Computed values

crystal; case; theory; remark; two-body interaction energy at 1.8 Å separation [eV]
neutral Os atom interacting with a neutral Ir atom in vacuum; lowest electronic state found, relative to the separate atoms; scalar-relativistic CCSD(T); "not checked against measurements; lacks spin-orbit coupling, which matters here"; 0.489